DFT results

crystal & symmetry & method & net magnetization [μ_B/atom] \\
\hline
AgGaCl$_{5}$ & No. 2 & r2SCAN+rVV10 & 0.00 \\